Simulation summary

| crystal | space group | system | functional | result |
|---|---|---|---|---|
| Mg2Y3Sn | P-3m1 | biaxially strained by +1.2% in the (0001) plane | PBEsol | near-Fermi-level density of states (DOS, window half-width ≈ 0.2 eV) 0.749 states/eV per atom; E_strain 3.098 meV atom⁻¹; average in-plane normal stress (+ tensile, − compressive) 1.592 GPa |
| RuOCl2 | Immm | P = 6 GPa | vdW-DF-cx | near-Fermi-level density of states (DOS, window half-width ≈ 0.2 eV) 0.244 states/eV per atom; Fermi velocity averaged over the Fermi surface 7.188 10⁵ m/s |